When the band of the Si-O stretch of O bonded to In and Si (one mode per cell) at the reacting site after the step O-SiMe3* + InMe3 → O-InMe2* + SiMe4 (earlier: SiMe3(NMe2) binds at O-H and loses NMe2 as HNMe2) on hydroxylated α-cristobalite SiO2(101) (single silanols, 4.9 OH/nm²) (A_cell = 1.6 nm²) is calculated with PBEsol (remark: such values missed their lab check in r2SCAN+rVV10; another conformer than in r2SCAN+rVV10; the product may have lower forms), the ν̃_harm is 975 1/cm.